a 2-atom Ni cluster on Si(111), with one CH3 on each top Si atom, lowest form found, unreacted with the surface / HSE06+D3(BJ)//r2SCAN+rVV10 (remark: the same calculation in r2SCAN+rVV10 missed its lab check; an atom lies within the surface; may include a change of the surface itself; the lowest form lies wholly beneath the top layer; a much lower form may have been missed; the flat form isn't level) / binding energy per atom against isolated adatoms (positive if bound): 0.04 eV / energy to detach one atom as an isolated adatom: 0.08 eV / binding energy per atom against free atoms (positive if bound): 3.24 eV
cluster of 2 Cu atoms on the clean (100) surface of distorted cubic TaN, best structure from the search, no reaction with the substrate / RPBE (remark: the same calculation in r2SCAN+rVV10 missed its lab check; a soft, vacancy-free slab, unlike the real crystal) / binding energy per atom against isolated adatoms (positive if bound): 0.18 eV / energy to detach one atom as an isolated adatom: 0.36 eV
a 4-atom Zn cluster on α-cristobalite SiO2(101) with 4.9 single silanols per nm², lowest form found, unreacted with the surface / rev-vdW-DF2 (remark: the same calculation in r2SCAN+rVV10 missed its lab check) / binding energy per atom against isolated adatoms (positive if bound): 0.13 eV / energy to detach one atom as an isolated adatom: 0.36 eV / energy per atom relative to the bulk metal: 0.85 eV / binding energy per atom against free atoms (positive if bound): 0.25 eV / energy to split into adsorbed clusters of 2 and 2 atoms: 0.44 eV
a 4-atom Nb cluster on hydroxylated monoclinic HfO2(-111), with 2.3 terminal OH and 2.3 bridging OH per nm², lowest form found, unreacted with the surface / rev-vdW-DF2 (remark: the same calculation in r2SCAN+rVV10 missed its lab check; rests on an intact structure that is metastable against reacting with the surface) / binding energy per atom against isolated adatoms (positive if bound): 2.02 eV / energy per atom relative to the bulk metal: 2.34 eV / energy to split into adsorbed clusters of 2 and 2 atoms: 2.73 eV